Simulation summary

We ran r²SCAN+rVV10 on a wurtzite Al0.67Sc0.33N(0001) thin-film capacitor with its top and bottom Mo(110) electrodes shorted together (8 cation planes thick, ordered alloy with zigzag chains of the rarer cation, bcc Mo strained to fit the film, abrupt single-domain model, polarized from bottom to top, with one N vacancy in the layer of cation plane 7 from the bottom, one per 83 Å², neutral cell, planes counted from the interface that the polarization points away from) (remark: not checked against measurements) and found that its band shift ΔE in cation layer 1 (defective minus pristine, Fermi levels aligned) is -0.02 eV, its band shift ΔE in cation layer 2 (defective minus pristine, Fermi levels aligned) is -0.07 eV, its band shift ΔE in cation layer 3 (defective minus pristine, Fermi levels aligned) is -0.14 eV, its band shift ΔE in cation layer 4 (defective minus pristine, Fermi levels aligned) is -0.23 eV, its band shift ΔE in cation layer 5 (defective minus pristine, Fermi levels aligned) is -0.30 eV and its band shift ΔE in cation layer 6 (defective minus pristine, Fermi levels aligned) is -0.32 eV.
When a zero-bias junction of FE HfO2(001) (Pca2_1) with O-terminated RuO2(100) on both sides (8 cation planes thick, rutile RuO2 strained to fit the film, abrupt single-domain model, polarization counted from cubic fluorite, polarized from bottom to top, with one O moved from the film's outermost layer into the electrode at the bottom interface, one per 79 Å², neutral cell, planes counted from the interface that the polarization points away from) is calculated with r²SCAN+rVV10 (remark: not checked against measurements; an electrode reconstructed), the band shift ΔE in cation layer 1 (defective minus pristine, Fermi levels aligned) is -0.13 eV, the band shift ΔE in cation layer 2 (defective minus pristine, Fermi levels aligned) is -0.21 eV, the band shift ΔE in cation layer 3 (defective minus pristine, Fermi levels aligned) is -0.40 eV, the band shift ΔE in cation layer 4 (defective minus pristine, Fermi levels aligned) is -0.33 eV, the band shift ΔE in cation layer 5 (defective minus pristine, Fermi levels aligned) is -0.27 eV and the band shift ΔE in cation layer 6 (defective minus pristine, Fermi levels aligned) is -0.20 eV.
When a short-circuited Rh(111)/Hf0.5Zr0.5O2(111)/Rh(111) capacitor with the film in the ferroelectric Pca2_1 phase (6 cation planes thick, ordered alloy, fcc Rh strained to fit the film, abrupt single-domain model, polarization counted from cubic fluorite, polarized from bottom to top, with one O vacancy just above cation plane 4 from the bottom (by its place in the cubic fluorite), on a site that is fourfold in the bulk, one per 45 Å², neutral cell, planes counted from the interface that the polarization points away from) is calculated with r²SCAN+rVV10 (remark: not checked against measurements), the band shift ΔE in cation layer 1 (defective minus pristine, Fermi levels aligned) is -0.06 eV, the band shift ΔE in cation layer 2 (defective minus pristine, Fermi levels aligned) is -0.15 eV, the band shift ΔE in cation layer 3 (defective minus pristine, Fermi levels aligned) is -0.26 eV, the band shift ΔE in cation layer 4 (defective minus pristine, Fermi levels aligned) is -0.07 eV, the band shift ΔE in cation layer 5 (defective minus pristine, Fermi levels aligned) is -0.18 eV and the band shift ΔE in cation layer 6 (defective minus pristine, Fermi levels aligned) is -0.05 eV.
We ran r²SCAN+rVV10 on a shorted capacitor of polar (Pca21) Hf0.5Zr0.5O2 (001) between Ti-ended TiN(111) electrodes (8 cation planes thick, ordered alloy, rock-salt TiN strained to fit the film, abrupt single-domain model, polarization counted from cubic fluorite, polarized from bottom to top, with one added H atom between cation planes 2 and 3 from the bottom, one per 79 Å², neutral cell, planes counted from the interface that the polarization points away from) (remark: not checked against measurements; the defect may be spread over several sites; the film became distorted at an interface) and found that its band shift ΔE in cation layer 1 (defective minus pristine, Fermi levels aligned) is -0.08 eV, its band shift ΔE in cation layer 2 (defective minus pristine, Fermi levels aligned) is -0.42 eV, its band shift ΔE in cation layer 3 (defective minus pristine, Fermi levels aligned) is -0.33 eV, its band shift ΔE in cation layer 4 (defective minus pristine, Fermi levels aligned) is -0.25 eV, its band shift ΔE in cation layer 5 (defective minus pristine, Fermi levels aligned) is -0.19 eV and its band shift ΔE in cation layer 6 (defective minus pristine, Fermi levels aligned) is -0.11 eV.
When a polar Pca2_1 Hf0.5Zr0.5O2(001) slab between two IrAl(110) electrodes held at the same potential (8 cation planes thick, ordered alloy, CsCl-type IrAl strained to fit the film, abrupt single-domain model, polarization counted from cubic fluorite, polarized from bottom to top, with one O moved from the film's outermost layer into the electrode at the top interface, one per 79 Å², neutral cell, planes counted from the interface that the polarization points away from) is calculated with r²SCAN+rVV10 (remark: not checked against measurements; an electrode reconstructed; the defect may be spread over several sites), the band shift ΔE in cation layer 1 (defective minus pristine, Fermi levels aligned) is -0.02 eV, the band shift ΔE in cation layer 2 (defective minus pristine, Fermi levels aligned) is -0.05 eV, the band shift ΔE in cation layer 3 (defective minus pristine, Fermi levels aligned) is -0.08 eV, the band shift ΔE in cation layer 4 (defective minus pristine, Fermi levels aligned) is -0.11 eV, the band shift ΔE in cation layer 5 (defective minus pristine, Fermi levels aligned) is -0.14 eV and the band shift ΔE in cation layer 6 (defective minus pristine, Fermi levels aligned) is -0.18 eV.
We ran r²SCAN+rVV10 on a shorted capacitor of wurtzite AlN (0001) between O-ended IrO2(101) electrodes (8 cation planes thick, rutile IrO2 strained to fit the film, single domain, polarized from bottom to top, with one N vacancy in the outermost layer at the top interface, one per 50 Å², neutral cell, planes counted from the interface that the polarization points away from) (remark: not checked against measurements; an electrode reconstructed) and found that its band shift ΔE in cation layer 1 (defective minus pristine, Fermi levels aligned) is 0.01 eV, its band shift ΔE in cation layer 2 (defective minus pristine, Fermi levels aligned) is 0.03 eV, its band shift ΔE in cation layer 3 (defective minus pristine, Fermi levels aligned) is 0.04 eV, its band shift ΔE in cation layer 4 (defective minus pristine, Fermi levels aligned) is 0.05 eV, its band shift ΔE in cation layer 5 (defective minus pristine, Fermi levels aligned) is 0.05 eV and its band shift ΔE in cation layer 6 (defective minus pristine, Fermi levels aligned) is 0.06 eV.